NiAuAl (space group I-4m2)
functional: MACE-MPA-0 (machine-learned potential)
second-order elastic constant C11: 145.6 GPa
second-order elastic constant C12: 74.73 GPa
second-order elastic constant C13: 95.14 GPa
second-order elastic constant C33: 135.6 GPa
second-order elastic constant C44: -28.23 GPa